According to PET-OMat-S (machine-learned potential), ordered Zn0.5Cd0.5Te (P-4m2, No. 115) has a bulk modulus K of 38 GPa.